Computed values

orthorhombic Sn2CSi5 (Cmm2) / PET-OMAD-S (machine-learned potential) / bulk modulus: 87 GPa
trigonal HfMoSe3Te (P3m1) / rVV10 / bulk modulus: 42 GPa
hexagonal TaB4 (P6_3/mmc) / r²SCAN / bulk modulus: 267 GPa
rhombohedral InGa4NAs4 (R3m) / GGA-PBEsol / bulk modulus: 76 GPa
hexagonal La2Zn2I (P-6m2) / MACE-MPA-0 (machine-learned potential) / bulk modulus: 41 GPa
BaHSI (P63mc) / WC / bulk modulus: 20 GPa
Sr5Te3SSe (Cm) / r²SCAN / bulk modulus: 39 GPa
InGa3Al2P6 (Pmm2) / GGA-PBEsol / bulk modulus: 82 GPa